Calculated properties

Crystal & Symmetry & System & Functional & Remark & Formation energy per atom [eV per atom] & experiment \\
\hline
NbP & I4₁md & - & DFT (LDA) & doubtful: it includes the strain energy of another functional's geometry & -1.1 & - \\
WC-type NbN & P6̄m2 & - & DFT-r2SCAN & - & -1.3 & NbN (phase not stated): formation enthalpy = -235.1 kJ/mol (298 K) \\
rutile SnO2 & P42/mnm & - & MACE-MPA-0 (machine-learned potential) & - & -1.8 & formation enthalpy = -577.6 kJ/mol (tetragonal, 298.15 K) \\
CdO & P42/mnm & - & DFT-PBEsol & - & -1.0 & CdO (monteponite, Fm-3m): formation enthalpy = -61.7 kcal/mol, or -1.34 eV/atom (298 K) \\
IrPtSi₂ & P2₁/m & - & optB86b-vdW & doubtful: it includes the strain energy of another functional's geometry & -0.7 & - \\
Nb₄V₂C₃ & C2/m & - & DFT-r2SCAN & doubtful: it includes the strain energy of another functional's geometry & -0.6 & - \\
InGa₃Al₂As₆ & Cm & - & WC & - & -0.3 & - \\
PbSnSSe & P3m1 & - & PET-OMAD-S (machine-learned potential) & - & -0.4 & - \\
CdZnCl4 & C2/m & sheet, 1 layer & PBE+D3(BJ) & - & -1.1 & - \\
BiSb₅Se₆Te₃ & - & two-dimensional crystal & DFT-PBE & - & -0.2 & - \\
TaMoSe₄ & Cm & two-dimensional crystal, 1 layer & DFT (LDA) & - & -0.7 & - \\
rhombohedral perovskite BiAlO₃ & - & - & DFT-PBEsol & - & -2.2 & - \\